First-principles data

Compound & Symmetry & System & Method & Average DOS within approximately ±0.2 eV of the Fermi level [states/eV per atom] & Spin polarisation near the Fermi level [%] & Largest local magnetic moment (spin contribution) [μB] \\
\hline
Ba2PtNi & R3m & (11-20) surface, 4.3 Å film & HSE06 & 0.614 & -4.74 & 0.888 \\